DFT results

## rhombohedral LAO [R$\bar{3}$c, no. 167], vacant aluminum site complexed with a magnesium-for-aluminum substitution ($\mathrm{Vac_{Al}}$–$\mathrm{Mg_{Al}}$)
DFT-HSE06 results
remark: the host may rearrange around Mg_Al–v_Al(+2); the host may rearrange around v_Al(+2); a lower state of v_Al(+2) may be missing; a level of Mg_Al–v_Al may be missing
binding energy (positive if they attract) (Fermi level at the valence band's top): 0.59 eV

## Cr$_{2}$RhIr [I4/mmm, no. 139]
DFT-r2SCAN results
energy above hull: 8 meV/atom

## Ti$_{4}$MoCo$_{3}$ [P4/mmm, no. 123]
DFT-r2SCAN results
bulk over shear modulus: 2.23

## Sc4Co3In [P4/mmm]
r2SCAN + SOC results
orbital moments (spins along c, In): -0.003 μB
orbital moments (spins along a, In): -0.002 μB

## MgBeSn$_{2}$As$_{4}$ [I$\bar{4}$, no. 82], vanadium-for-tin substitution, 2d site at (0, 0.5, 0.75)
DFT-HSE06 results
transition level above valence band (0/-1): 0.05 eV
transition level below conduction band (0/-1): 1.22 eV

## Li$_{3}$BiMnO$_{6}$ [C2, no. 5]
r2SCAN + SOC results
orbital moments (spins along [0.30 0.02 1], Mn): -0.016 μB
orbital moments (spins along [0.27 1 −0.09], Mn): -0.015 μB

## BaZnMnTe3 [Cmcm]
r2SCAN + SOC results
orbital moments (spins along c, Mn): 0.025 μB
orbital moments (spins along b, Mn): 0.025 μB

## Mg$_{2}$PtGe$_{2}$ [C2/m, no. 12]
DFT-r2SCAN results
field gradient Vzz (Pt): 17.0 ×10²¹ V/m²
field gradient's asymmetry (Pt): 0.43